Task: estimate the DFT-r2SCAN result for YRh2Si2 (space group I4/mmm).
Answer: relative increase in electrical resistivity with temperature at room temperature 0.39 % per K, electrical resistivity at 77 K 2.2 uOhm cm, resistivity of a 8 nm nanowire along the most favorable of the three axes at room temperature 23 uOhm cm, current-weighted electron mean free path at room temperature 9.6 nm, Drude lifetime τD at room temperature 14 fs and κel at room temperature from the Wiedemann–Franz relation 39 W/m-K

Q: What does DFT-r2SCAN give for rhombohedral Zr3Al4C6 (space group #166)?
A: The relative increase in electrical resistivity with temperature at room temperature is 0.49 % per K, the electrical resistivity at 77 K is 2.3 uOhm cm, the resistivity of a 8 nm nanowire along the most favorable of the three axes at room temperature is 50 uOhm cm, the current-weighted electron mean free path at room temperature is 12 nm, the Drude lifetime τD at room temperature is 21 fs and the κel at room temperature from the Wiedemann–Franz relation is 20 W/m-K.

Q: What does DFT-r2SCAN give for orthorhombic LiRh3 (space group #44)?
A: The relative increase in electrical resistivity with temperature at room temperature is 0.37 % per K, the electrical resistivity at 77 K is 1.5 uOhm cm, the resistivity of a 8 nm nanowire along the most favorable of the three axes at room temperature is 10 uOhm cm, the current-weighted electron mean free path at room temperature is 6.3 nm, the Drude lifetime τD at room temperature is 10 fs and the κel at room temperature from the Wiedemann–Franz relation is 66 W/m-K.

Q: What does DFT-r2SCAN give for ZrNiP2 (space group P4/nmm)?
A: The relative increase in electrical resistivity with temperature at room temperature is 0.38 % per K, the electrical resistivity at 77 K is 3.3 uOhm cm, the resistivity of a 8 nm nanowire along the most favorable of the three axes at room temperature is 39 uOhm cm, the current-weighted electron mean free path at room temperature is 8.4 nm, the Drude lifetime τD at room temperature is 12 fs and the κel at room temperature from the Wiedemann–Franz relation is 28 W/m-K.

Q: What does DFT-r2SCAN give for cubic TaV4W (space group #216)?
A: The relative increase in electrical resistivity with temperature at room temperature is 0.41 % per K, the electrical resistivity at 77 K is 1.1 uOhm cm, the resistivity of a 8 nm nanowire along the most favorable of the three axes at room temperature is 45 uOhm cm, the current-weighted electron mean free path at room temperature is 21 nm, the Drude lifetime τD at room temperature is 36 fs and the κel at room temperature from the Wiedemann–Franz relation is 62 W/m-K.

Task: estimate the DFT-r2SCAN result for CaCoIrSi2 (space group I-4m2).
Answer: relative increase in electrical resistivity with temperature at room temperature 0.40 % per K, electrical resistivity at 77 K 1.3 uOhm cm, resistivity of a 8 nm nanowire along the most favorable of the three axes at room temperature 23 uOhm cm, current-weighted electron mean free path at room temperature 15 nm, Drude lifetime τD at room temperature 22 fs and κel at room temperature from the Wiedemann–Franz relation 62 W/m-K

Task: estimate the PBEsol + spin-orbit coupling result for rhombohedral Ba2IrCu (space group #160).
Answer: relative increase in electrical resistivity with temperature at room temperature 0.34 % per K, electrical resistivity at 77 K 6.4 uOhm cm, resistivity of a 8 nm nanowire along the most favorable of the three axes at room temperature 40 uOhm cm, current-weighted electron mean free path at room temperature 23 nm, Drude lifetime τD at room temperature 46 fs and κel at room temperature from the Wiedemann–Franz relation 25 W/m-K

Task: estimate the DFT-r2SCAN result for orthorhombic TiZnGaAl (space group #47).
Answer: relative increase in electrical resistivity with temperature at room temperature 0.40 % per K, electrical resistivity at 77 K 0.68 uOhm cm, resistivity of a 8 nm nanowire along the most favorable of the three axes at room temperature 25 uOhm cm, current-weighted electron mean free path at room temperature 21 nm, Drude lifetime τD at room temperature 25 fs and κel at room temperature from the Wiedemann–Franz relation 100 W/m-K

Task: estimate the PBEsol + spin-orbit coupling result for Mg2Tl (space group P-62m).
Answer: relative increase in electrical resistivity with temperature at room temperature 0.35 % per K, electrical resistivity at 77 K 4.6 uOhm cm, resistivity of a 8 nm nanowire along the most favorable of the three axes at room temperature 22 uOhm cm, current-weighted electron mean free path at room temperature 7.6 nm, Drude lifetime τD at room temperature 8.0 fs and κel at room temperature from the Wiedemann–Franz relation 33 W/m-K

Q: What does DFT-r2SCAN give for orthorhombic Sr2AlSi3 (space group #44)?
A: The relative increase in electrical resistivity with temperature at room temperature is 0.37 % per K, the electrical resistivity at 77 K is 5.4 uOhm cm, the resistivity of a 8 nm nanowire along the most favorable of the three axes at room temperature is 37 uOhm cm, the current-weighted electron mean free path at room temperature is 5.9 nm, the Drude lifetime τD at room temperature is 8.4 fs and the κel at room temperature from the Wiedemann–Franz relation is 19 W/m-K.

Task: estimate the DFT-r2SCAN result for Sc3GeN (space group Cmcm).
Answer: relative increase in electrical resistivity with temperature at room temperature 0.38 % per K, electrical resistivity at 77 K 6.1 uOhm cm, resistivity of a 8 nm nanowire along the most favorable of the three axes at room temperature 25 uOhm cm, current-weighted electron mean free path at room temperature 4.5 nm, Drude lifetime τD at room temperature 9.7 fs and κel at room temperature from the Wiedemann–Franz relation 17 W/m-K

Task: estimate the DFT-r2SCAN result for tetragonal Y4ZrN5 (space group #87).
Answer: relative increase in electrical resistivity with temperature at room temperature 0.46 % per K, electrical resistivity at 77 K 1.6 uOhm cm, resistivity of a 8 nm nanowire along the most favorable of the three axes at room temperature 43 uOhm cm, current-weighted electron mean free path at room temperature 11 nm, Drude lifetime τD at room temperature 13 fs and κel at room temperature from the Wiedemann–Franz relation 32 W/m-K